DFT results

Rb3AgPu2S6 (C2/m) was studied in r2SCAN+rVV10, where its electron effective mass m* equals 19.00 m_e.

Cr(OH)F (P212121) was studied in r2SCAN+U, where its electron effective mass m* equals 8.70 m_e.

Within DFT-r2SCAN, Cu2CoSnSe4 (I-42m) is found to have an electron effective mass m* of 0.80 m_e.

Within DFT-r2SCAN, LiHgPuO5 (C2/c) is found to have an electron effective mass m* of 4.30 m_e.

Within DFT-r2SCAN, Ac2CdZrO6 (P21/c) is found to have an electron effective mass m* of 0.41 m_e.

Na2Bi(AsO4)(CO3) (P21/m) was studied in DFT-r2SCAN, where its electron effective mass m* equals 1.00 m_e.

KAgBr6 (P-1) was studied in r2SCAN+rVV10, where its electron effective mass m* equals 0.36 m_e.

Within r2SCAN+rVV10, CsSmGeSe4 (P212121) is found to have an electron effective mass m* of 1.10 m_e.

C22H18N4O2S2 (P-1) was studied in r2SCAN+rVV10, where its electron effective mass m* equals 2.50 m_e.

Within r2SCAN+U, 2H-BaNiO3 is found to have an electron effective mass m* of 2.10 m_e.

Ra3Y4O9 (R32) was studied in DFT-r2SCAN, where its electron effective mass m* equals 0.44 m_e.

Within DFT-r2SCAN, Ba3Y2O6 (Pbam) is found to have an electron effective mass m* of 0.82 m_e.

Within r2SCAN+rVV10, CsCaAsS4 (P21/m) is found to have an electron effective mass m* of 0.96 m_e.

Within r2SCAN+rVV10, C10H12AgF3N2O2 (P-1) is found to have an electron effective mass m* of 12.00 m_e.

Ag2AuAlF6 (C2/m) was studied in DFT-r2SCAN, where its electron effective mass m* equals 1.10 m_e.

AgScTe2 (R-3m) was studied in r2SCAN+rVV10, where its electron effective mass m* equals 0.80 m_e.

Sr2PtHfO6 (P21/c) was studied in DFT-r2SCAN, where its electron effective mass m* equals 0.58 m_e.

Within DFT-r2SCAN, SrZnOSe (Pnma) is found to have an electron effective mass m* of 0.25 m_e.

Within r2SCAN+U, Ca2CrHfO6 (P21/c) is found to have an electron effective mass m* of 10.00 m_e.

Within r2SCAN+rVV10, ordered Cs0.6Na0.4Br (Immm) is found to have an electron effective mass m* of 0.38 m_e.

Within DFT-r2SCAN, Cs2AmTe3O12 (R-3m) is found to have an electron effective mass m* of 5.70 m_e.

Within DFT-r2SCAN, Na5Li3Br8 (R-3m) is found to have an electron effective mass m* of 0.35 m_e.

Within r2SCAN+U, TlMnF4 (C2/c) is found to have an electron effective mass m* of 4.70 m_e.

Within r2SCAN+U, VPO4 (Pnma) is found to have an electron effective mass m* of 37.00 m_e.

TlTbSe2 (R-3m) was studied in r2SCAN+rVV10, where its electron effective mass m* equals 0.71 m_e.

Within DFT-r2SCAN, NaGa(CO3)2 (R-3) is found to have an electron effective mass m* of 0.92 m_e.

Within DFT-r2SCAN, YSiO (R-3m) is found to have an electron effective mass m* of 0.89 m_e.

Within DFT-r2SCAN, Rb2Cr2O7 (C2/c) is found to have an electron effective mass m* of 18.00 m_e.

NaMgUCl6 (P-31c) was studied in r2SCAN+U, where its electron effective mass m* equals 11.00 m_e.

Rb2Hf(PO4)2 (P-3) was studied in DFT-r2SCAN, where its electron effective mass m* equals 0.62 m_e.

Na2Ba2BiSb (P-6m2) was studied in r2SCAN+rVV10, where its electron effective mass m* equals 0.33 m_e.

RhVO4 (I41md) was studied in DFT-r2SCAN, where its electron effective mass m* equals 1.80 m_e.